Calculated properties

DFT-r2SCAN run on Ga4N2PSb [Cm] finished: mean distance from the Ga site to its first shell of neighbours = 2.091 Å
DFT-PBEsol run on Ga3AlNAs3 [Cm] finished: mean distance from the Ga site to its first shell of neighbours = 2.316 Å
HSE06+D3 run on Ga2Te2BrI [Cm] finished: mean distance from the Ga site to its first shell of neighbours = 2.562 Å